DFT results

formula  space group  theory  result
Cd₇SSe₆  Imm2  MACE-MPA-0 (machine-learned potential)  E_form -0.64 eV atom⁻¹
PbSi₃Ge₄  Amm2  DFT (PBE)  a-axis length 4.063 Å; cell parameter along the b axis 8.236 Å; unit cell dimension c 11.67 Å; mass density 4.949 g/cc; mean nearest-neighbour (NN) spacing 2.462 Å; shortest bond length from Si to its first coordination sphere 2.395 Å